First-principles data

Compound, System, Functional, Remark, Integrated s spin density within the atom's PAW sphere [electrons], p-electron spin moment of the atom within its PAW sphere [electrons], d-orbital spin population in the atom's PAW sphere [electrons]
amorphous InGaZnO4 (cooled at 270 K/ps), "Zn atom (neighbours O at 1.94, 2.00, 2.06 and 2.20 Å; nearest metal Zn at 3.11 Å; 2.09 Å from the defect) at an O vacancy (charge +1; the missing O was bonded to 2 In and 2 Zn; nearest metals Zn at 1.8 Å, In at 2.0 Å, Zn at 2.1 Å, In at 2.4 Å and Ga at 3.4 Å)", r2SCAN, a learned potential made the glass; it may ionize in a larger cell; this form is never the stable one in HSE06, 0.014, 0.008, 0.006